trigonal Hf3CN2 [P-3m1], silicon dopant on a carbon site (Si_C), 1 out of 4 by PET-MAD-S 1.6 (machine-learned potential) => substitution energy 3.90 eV
GaAl2Sb3 [I-4m2], Ge substituting for Sb (next to 4 Al), 1 in 15 by GGA-PBEsol => substitution energy 0.75 eV
cubic CoNi3Si8 [Pm-3m], gold dopant on a nickel site (Au_Ni), 1 out of 6 by r²SCAN (remark: doubtful: it includes the strain energy of another functional's geometry) => substitution energy 2.91 eV
monoclinic ordered Ge0.4Si0.6 [C2/m], phosphorus dopant on a germanium site (P_Ge) (next to 4 Ge), 1 out of 12 by MACE-MPA-0 (machine-learned potential) => substitution energy -0.15 eV
tetragonal CaPbMo2O8 [I-4], vanadium dopant on a molybdenum site (site 1 of 2), 1 out of 4 by GGA-PBEsol => substitution energy 0.50 eV
TaNbP4 [Cm], Hf substituting for Nb, 1 in 6 by r²SCAN => substitution energy -0.01 eV
tetragonal ordered Al0.2Sc0.8N [I4/m], sulfur dopant on a nitrogen site (S_N) (next to 2 Al and 4 Sc), 1 out of 15 by GGA-PBE (remark: doubtful: it includes the strain energy of another functional's geometry) => substitution energy 1.12 eV
orthorhombic AlTaO4 [Cmmm], silicon dopant on an aluminum site (Si_Al), 1 out of 4 by GGA-PBE (remark: doubtful: it includes the strain energy of another functional's geometry) => substitution energy 2.01 eV